Simulation summary

Q: What does MACE-MPA-0 (machine-learned potential) give for Se2Zr (#137)?
A: The ΔHf is -1.06 eV atom⁻¹.

Q: What does WC give for AlNbO4 (P2/c)?
A: The ΔHf is -2.92 eV atom⁻¹.

Task: estimate the AM05+U result for Co2SiO4 (Fd-3m) (remark: doubtful: the average over energy may be far from the value at the Fermi level itself, and can even change the other way).
Answer: mean density of states in a window of roughly ±0.4 eV centred on EF 0.601 states/eV per atom

Task: estimate the optB86b-vdW result for Se3TaTeW (#156) (-0.8% uniaxial strain parallel to [11-20]).
Answer: mean atomic volume 22.4 Å^3/atom

Q: What does PBE+D3(BJ) give for In2SeTe (#8) (-0.8% uniaxial strain parallel to [100]) (remark: doubtful: the gap is so narrow that the bands may be inverted)?
A: The direction-averaged hole mass mh (harmonic mean) is 0.095 mₑ.

Task: estimate the rSCAN result for Mo2NbW3 (#38) (uniaxially strained by +2.25% along [010], zero transverse strain) (remark: doubtful: the k-mesh, or the interpolation on it, may be too coarse).
Answer: mean density of states in a window of roughly ±0.2 eV centred on EF 0.422 states/eV per atom

Q: What does DFT-PBEsol give for a 2D sheet of In6S5Te (uniaxial Δa/a0 = -0.75%, with a the shortest lattice vector)?
A: The calculated minimum direct energy gap is 2.003 eV.

Task: estimate the PET-MAD-S 1.6 (machine-learned potential) result for InSi (#225).
Answer: ΔE (vs. I-4m2 phase) 14.56 meV/atom

Task: estimate the LAK result for MoO6W (#123) (at a pressure of 5 GPa).
Answer: calculated minimum direct energy gap 0.719 eV

Q: What does AM05 give for Mo5N8W3 (#25) (56% unlike-species pairs, Pmm2 ordering) (remark: doubtful: it includes the strain energy of another functional's geometry)?
A: The E − E(Pm ordering) is -0.393 meV/atom.

Q: What does DFT (LDA) give for As3InS3Se3 (#160) (remark: doubtful: the gap is so narrow that the bands may be inverted)?
A: The average electron effective mass is 0.21 mₑ.

Task: estimate the DFT-r2SCAN result for K2TeOF4 (Cmcm) (at 3 GPa).
Answer: average electron effective mass 2.10 mₑ